1. magnesium niobium oxide MgNb₂O₅ (Cmcm, no. 63): DFT-PBEsol mass per unit volume 4.84 g/cc, D(E_F) 0.22 per eV per atom